Task: estimate the PBEsol at r2SCAN's lattice result for Mg_Si in diamond cubic Si (charge +1, Td symmetry, atom: the defect's Mg, with 4 Si as neighbours).
Answer: ω_E (stiffest axis, all other atoms clamped, 64-site cell, 1 k-point) 248 1/cm

Task: estimate the r2SCAN ΔSCF on r2SCAN+rVV10 geometries result for a C atom (bonded to H and 2 C; one of 5 alike) of intact adsorbed aniline on bare amorphous InGaZnO4 (coverage 0.86 per nm²) (remark: its lab check passed, but had no case like this; one small patch, and a learned potential made the glass).
Answer: C 1s core ionization energy (relative to the vacuum level of the surface with no adsorbate, calibrated using one experimental peak) 290.82 eV

Task: estimate the DD-r2SCAN result for the F_O–Mg_In complex in bixbyite In2O3 (global-minimum configuration found for each charge state) (remark: not checked against measurements).
Answer: relaxation volume ΔV_rel of the 0 charge state -3.4 Å^3, (dE_f/dε_∥)_min over orientations, (001) biaxial strain, tension positive, q = 0 34 meV/%, maximum dE_f/dε over defect orientations for biaxial tensile strain in the (001) plane, charge state 0 43 meV/%, strain sensitivity of the defect formation energy under [110] uniaxial tensile stress, signed minimum over orientations (q = 0) 6 meV/% and rate of change of the formation energy with uniaxial-stress tensile strain along [110], q = 0, highest value over orientations 23 meV/%

Q: What does LAK on r2SCAN geometries give for SnO2 (P42/mnm) with Zr on 6.25% of the Sn sites (1.7×10²¹ cm⁻³) (periodic array of neutral dopants, at the undoped r2SCAN lattice, no spin-orbit coupling) (remark: not checked against measurements)?
A: The mean energy of the lowest Zr d level in the conduction band (above the valence band edge) is 4.65 eV, the bottom of the lowest Zr d level in the conduction band (above the valence band edge) is 4.34 eV, the top of the lowest Zr d level in the conduction band (above the valence band edge) is 4.72 eV, the filling of the lowest Zr d level in the conduction band is 0.0 % and the share on Zr of the lowest Zr d level in the conduction band is 61 %.

Q: What does B2GP-PLYP-D3(BJ)//ωB97X-D3(BJ) give for the gas-phase ion-pair formation e⁻ + GaH(AsH3) → Ga(AsH3)⁺ + H⁻ + e⁻ (remark: not checked against measurements)?
A: The thermodynamic threshold (T = 0 K) is 7.57 eV.

Q: What does DFT (r2SCAN) give for an O atom (bonded to 2 In and 2 Zn; 2.84 Å from the defect) at an O vacancy holding one H (charge +1; as H on metal; the missing O was bonded to 1 In and 3 Zn; nearest metals Zn at 1.9 Å, Zn at 1.9 Å, Zn at 2.5 Å, In at 2.7 Å and In at 3.3 Å) in a-In-Zn-O (cation ratio In:Zn = 1:3) (remark: not checked against measurements; a learned potential made the glass; the structure isn't a minimum in HSE06; without the cell's charged background, about 0.2 eV higher per unit of positive charge; with the core hole its sign may differ)?
A: The initial-state oxygen 1s core-electron binding energy minus its mean value in the film without defects is 0.58 eV and the initial-state O 1s core-level shift (CLS) from the same atom's binding energy in the pristine structure is 0.21 eV.

Q: What does RPBE on rescaled rev-vdW-DF2 geometries give for Ag in place of one Ni atom 4.0 Å below the Ni/Si-terminated NiSi(111) surface (axes b < a < c) (remark: the same calculation in rev-vdW-DF2 missed its lab check on pure metals)?
A: The ΔE for host + Ag(s) → host with Ag replacing one Ni + Ni(s, ferromagnetic) is 2.34 eV.

Task: estimate the r2SCAN+rVV10 result for the etch step *Hf + *OH + HF(g) + NH3(g) → *Hf-F + H2O(g) + NH3(g) (HF turning OH into H2O, with NH3 as the proton's relay) on hydroxylated monoclinic HfO2(-111) with 2.3 terminal OH, 2.3 bridging OH and 2.3 H2O per nm² (periodic surface cell, 1.31 nm² in area) (remark: not checked against measurements; a higher saddle may lie on the way; the saddle covers only a later part of the step).
Answer: reaction barrier with respect to the path's starting point 0.08 eV and relative energy of the transition state, with the separated reactants as zero -2.15 eV